- TiCo3Al2 [P4/mmm]: GGA-PBEsol (remark: without LO-TO splitting) highest Γ-point phonon frequency 394 cm-1
- Sr2Ag2In [P4/mbm]: GGA-PBEsol (remark: without LO-TO splitting) highest Γ-point phonon frequency 148 cm-1
- HfZrCN [I-4m2]: PET-OMat-S (machine-learned potential) (remark: without LO-TO splitting) highest Γ-point phonon frequency 570 cm-1
- rhombohedral Mn3Fe2Co2 [R3m]: MACE-MPA-0 (machine-learned potential) (remark: without LO-TO splitting) highest Γ-point phonon frequency 249 cm-1
- InNiBi [F-43m]: GGA-PBEsol (remark: without LO-TO splitting) highest Γ-point phonon frequency 145 cm-1
- tetragonal Fe4Pd5 [I4/mmm]: r²SCAN (remark: without LO-TO splitting) highest Γ-point phonon frequency 232 cm-1
- orthorhombic Sc2SbSe [Pnma]: PET-OMat-S (machine-learned potential) (remark: without LO-TO splitting) highest Γ-point phonon frequency 275 cm-1
- tetragonal MgYSc4 [P4/mmm]: GGA-PBEsol (remark: without LO-TO splitting) highest Γ-point phonon frequency 240 cm-1